Computed values

SrMgCu2 in P63/mmc, neutral C interstitial, 32-atom cell by r²SCAN+SOC -> near-Fermi-level density of states (DOS, window half-width ≈ 0.4 eV) 0.448 states/eV per atom